Simulation summary

ZrF₃–OZr(OH)₃ + H₃O⁺(aq) (Zr–O acid hydrolysis, ZrO₂ cluster model), explicit solvation by 3 extra waters, 1 molar etchant, hydrolytic mechanism
functional: ωB97M-V/C-PCM//B3LYP-D4
remark: this method missed its lab check; the change with temperature is unreliable; the metal has fewer neighbors than in many solids, so may react far more easily than its film; the metal may hold too few waters; ωB97M-V's barriers on metals are below measured ones; forms with a further bridge, which can be much lower, were left out
log10 of the Eyring rate per bond in s⁻¹ (80 °C, 1 mol/L of etchant): 4.9
log10 of the Eyring rate per bond in s⁻¹ (160 °C, 1 mol/L of etchant): 6.6

interstitial H near the interface of Al2O3 on Al0.25Ga0.75N(0001), 4.6 Å into the Al0.25Ga0.75N from interface 1, the Ga face, (0001), of Al0.25Ga0.75N against Al2O3, bonded to 1 N at charge +1, bonded to 1 Al + 2 Ga at charge -1
functional: HISS
remark: one site in one model; shallow levels aren't counted; its depth differs with its charge
stable charge with the Fermi level at the VBM of Al0.25Ga0.75N: 1 e
stable charge with the Fermi level at the CBM of Al0.25Ga0.75N: -1 e

CH₃C(CH)N* → CH₂C(CH)N* + H* on Mo(111)
functional: rev-vdW-DF2
remark: not checked against measurements
reaction energy (each species adsorbed separately): 0.14 eV

adsorbate-free Ru(0001), C atom (in C9H15Pt; bonded to 2 H and C, and to Ru of the surface) of the adsorbed product of the step Pt(MeCp)Me3 → C9H15Pt* + H* (Pt(MeCp)Me3 dissociates at a C-H bond of the ring's methyl), adsorption density 0.99 nm⁻²
functional: r²SCAN+rVV10
remark: the product may have lower forms
bond length C-H: 1.09 Å
bond length C-C: 1.45 Å
bond length C-Ru (to the surface): 2.17 Å
height above the adsorbate-free surface's top heavy atom: 2.2 Å

amorphous 3:1:2 indium-gallium-zinc oxide, O atom (bonded to 1 In, 1 Ga and 2 Zn; 3.65 Å from the defect) at interstitial H (charge +1; as a hydroxyl; nearest metals In at 2.6 Å, In at 2.7 Å, In at 2.7 Å, Zn at 2.9 Å and Ga at 3.0 Å)
functional: DFT (r2SCAN)
remark: such values missed their lab check; a learned potential made the glass; the structure isn't a minimum in HSE06
quadrupole coupling C_Q of ¹⁷O: 3.55 MHz
field-gradient asymmetry η: 0.73

a-HfO₂ with an OH site density of 6.7 sites/nm², reaction WF6 → WF5* + F*, supercell area of 1.19 nm²
functional: rev-vdW-DF2//r²SCAN+rVV10
remark: not checked against measurements; one patch of a glass that a learned potential made; other bonds change too
reaction energy (from the separated reactants to the adsorbed products, with the surface annealed): -1.69 eV

sp²-bonded amorphous BN, one He atom, at the diffusion-path bottleneck for a single cell, surrounding ring of 8 B and 8 N, nearest atom of the undisturbed glass 2.03 Å from the centre, closest gas–glass pair He–B at 2.17 Å
functional: r²SCAN+rVV10
remark: not checked against measurements; the glass is a bond-switching model
barrier to permeation (highest point of the easiest path through the glass, relative to the free gas): 0.39 eV
barrier to diffusion (highest point of the easiest path through the glass, relative to the lowest site): 0.41 eV
zero-point correction to the barrier to permeation: 0.05 eV

interstitial H in amorphous In-Ga-Zn oxide (In:Ga:Zn = 2:2:1), 168-atom sample no. 4
functional: r²SCAN + transition-state theory
remark: a learned potential made the glass; not checked against measurements
ratio of the proton's diffusivity to the deuteron's (at 100 °C): 1.9
ratio of the proton's diffusivity to the deuteron's (at 200 °C): 1.7
ratio of the proton's diffusivity to the deuteron's (at 300 °C): 1.6
ratio of the proton's diffusivity to the deuteron's (at 400 °C): 1.6

bare C54-TiSi2(001), reaction Hf(NO3)4 → HfN3O10* + NO2* (in which further bonds part too), 1.57 nm² cell, gas at 10 Pa
functional: transition-state theory on optB88-vdW//r²SCAN+rVV10
remark: r2SCAN+rVV10 missed its lab check on sticking probabilities; a lower, reacted state exists; a structure isn't fully relaxed; an upper limit; includes a rearrangement of the surface; its electronic state is in doubt; no saddle was found; other bonds change too; the slab has a lower form
log10 of the net rate per site in s⁻¹, ignoring competing reactions (150 °C): 4.1
log10 of the net rate per site in s⁻¹, ignoring competing reactions (250 °C): 4.0
log10 of the net rate per site in s⁻¹, ignoring competing reactions (350 °C): 4.0
log10 of the net rate per site in s⁻¹, ignoring competing reactions (450 °C): 4.0

gas-phase DEA pathway from PCl₂(NCO) to the fragment anion NCO⁻ and its neutral counterpart PCl₂
functional: B2GP-PLYP-D3(BJ)//ωB97X-D3(BJ)
remark: not checked against measurements
thermochemical threshold energy at 0 K: 0.04 eV

monoclinic (P21/c) ZrO2 with Nb on 12.5% of the cation sites and N on 6.25% of the anion sites, stress-free, one quasi-random Zr28Nb4O60N4 cell
functional: r²SCAN+rVV10
mean Bader charge of Nb: 2.75 e
mean Bader charge of Zr: 2.67 e
mean Bader charge of O: -1.33 e
mean Bader charge of N: -1.56 e

amorphous ternary oxide containing gallium and zinc in a mole ratio of 1 to 2, Zn atom (bonded to 5 O; to 4 O without the defect; 3.16 Å from the defect) at interstitial H (charge +1; as a hydroxyl; nearest metals Zn at 2.3 Å, Zn at 2.4 Å, Ga at 2.5 Å, Zn at 2.5 Å and Zn at 2.6 Å)
functional: LAK on r²SCAN geometries
remark: such values missed their lab check; a learned potential made the glass
quadrupole coupling C_Q of ⁶⁷Zn: 18.6 MHz

fragmentation of adsorbed CH₃CH into CH₃ and CH adspecies on Si-terminated TaSi₂(101̄2)
functional: optB88-vdW//rev-vdW-DF2
remark: the same calculation in rev-vdW-DF2 missed its lab check
activation barrier from the adsorbed reactant: 1.70 eV

gas-phase dissociative electron attachment e⁻ + InMe2(NEt2) → InMe2 + NEt2⁻
functional: ωB97M-V//ωB97X-D3(BJ)
remark: not checked against measurements
thermochemical threshold energy at 0 K: 2.00 eV

amorphous 4:2:3 indium-gallium-zinc oxide, O atom (bonded to 2 Ga and 1 Zn; 3.22 Å from the defect) at interstitial H (charge -1; as a hydroxyl; nearest metals Zn at 2.5 Å, Zn at 2.5 Å, In at 2.6 Å, In at 2.9 Å and In at 3.0 Å)
functional: DFT (r2SCAN)
remark: not checked against measurements; a learned potential made the glass; it may ionize in a larger cell; metals trap two of the electrons, and in HSE06 such forms are almost never as stable as charge +1; without the cell's charged background, about 0.2 eV higher per unit of positive charge; with the core hole its sign may differ
initial-state O 1s binding-energy shift (relative to its element's mean in the defect-free film): -0.13 eV
initial-state O 1s binding-energy shift (relative to the same atom without the defect): 0.26 eV

Σ3 (111)[1-10] symmetric tilt grain boundary in bcc W
functional: DFT (r2SCAN)
remark: this method missed its lab check
grain boundary energy: 2.584 J/m²
excess volume per area: 0.36 Å